DFT results

Task: estimate the r2SCAN result for Mg solute at the Σ9(114)[1-10] STGB in fcc Ir (most stable site, one solute atom per 1.25 nm²).
Answer: nearest Ir neighbour distance from the Mg solute 2.67 Å, QTAIM charge of the Mg solute 1.66 e and volume of the Voronoi polyhedron around the Mg solute 16.5 Å^3